Calculations on Al3InS6 [Cm] (+3% biaxial strain in the (001) plane) with MACE-MPA-0 (machine-learned potential) yield a strain energy of 9.811 meV atom⁻¹ and an average of the two in-plane principal stresses (tension taken as positive) of 1.899 GPa.
With PBEsol, we obtain for TiMoZnAl [#47] (at the lattice parameters of TiMoAuAl) an electronic density of states near the Fermi level (within about 0.2 eV) of 0.538 states/eV per atom, an average Fermi velocity of 4.163 10⁵ m/s, a Drude plasma energy ħω_p averaged over directions of 4.561 eV and a (ρλ)_avg over directions of 11.99 10⁻¹⁶ Ω m².